r2SCAN+D3(BJ) predicts that InSbSe3 [P21/m] has a max. Γ phonon freq. (computed cell) of 220.8 cm⁻¹.
r²SCAN predicts that K2HfF4BrCl [Cm] has a max. Γ phonon freq. (computed cell) of 576.0 cm⁻¹.
PET-OMat-S (machine-learned potential) predicts that RbFe2As2 [I4/mmm] (remark: doubtful: it relaxed to a cell whose proportions differ from the given one's by over 8%) has a max. Γ phonon freq. (computed cell) of 297.7 cm⁻¹.
PET-OMat-S (machine-learned potential) predicts that corundum-type V2O3 (remark: doubtful: the result may have an error that comes from the set-up or the analysis) has a max. Γ phonon freq. (computed cell) of 657.1 cm⁻¹.
r²SCAN gives ordered In0.6Al0.4Sb [Cm] a max. Γ phonon freq. (computed cell) of 308.1 cm⁻¹.
HSE06 predicts that SrPbCu4O4 [I-4m2] has a max. Γ phonon freq. (computed cell) of 601.2 cm⁻¹.
GGA-PBEsol gives Li2InAlSe2S2 [C2] a max. Γ phonon freq. (computed cell) of 440.4 cm⁻¹ and a mixing energy relative to Li2InAlSe4 and Li2InAlS4 in the I-42m structure of 1.546 meV atom⁻¹.
HSE06 predicts that Ag2B2Te2SSe [C2] has a max. Γ phonon freq. (computed cell) of 646.1 cm⁻¹.
HSE06 gives Rb2InBr5 [P4/mmm] a max. Γ phonon freq. (computed cell) of 195.9 cm⁻¹.
HSE06 gives Cs4Sn4BrCl11 [Pm] a max. Γ phonon freq. (computed cell) of 278.0 cm⁻¹.
SevenNet-l3i5 (machine-learned potential) predicts that Mg2Ru2O8ClF [Cm] has a max. Γ phonon freq. (computed cell) of 869.4 cm⁻¹.
PET-OMat-S (machine-learned potential) predicts that LiCu2VSe2S2 [P2] has a max. Γ phonon freq. (computed cell) of 451.5 cm⁻¹ and a mixing energy relative to LiCu2VSe4 and LiCu2VS4 in the P-42m structure of -3.586 meV atom⁻¹.
PET-MAD-S 1.6 (machine-learned potential) gives Ca2Zn4SiGe3 [Amm2] a max. Γ phonon freq. (computed cell) of 345.4 cm⁻¹.
HSE06 gives Cu4Cd2SiGeS8 [Pm] a max. Γ phonon freq. (computed cell) of 517.3 cm⁻¹ and a mixing energy relative to Cu2CdSiS4 and Cu2CdGeS4 in the Pmn21 structure of 0.674 meV atom⁻¹.
GGA-PBEsol gives NaSr2O6I [Fm-3m] a max. Γ phonon freq. (computed cell) of 758.7 cm⁻¹.
MACE-MPA-0 (machine-learned potential) predicts that LaTaNbIr2 [F222] has a max. Γ phonon freq. (computed cell) of 214.9 cm⁻¹ and a mixing energy relative to LaTa2Ir2 and LaNb2Ir2 in the I4/mmm structure of 0.883 meV atom⁻¹.